Calculated properties

[r2SCAN+D3(BJ)] monoclinic ordered TiBr0.5Cl1.5I (Pm, #6) (remark: doubtful: it includes the strain energy of another functional's geometry): enthalpy of mixing ΔH_mix from the Cmcm end members TiBr2I and TiCl2I = -6.828 meV atom⁻¹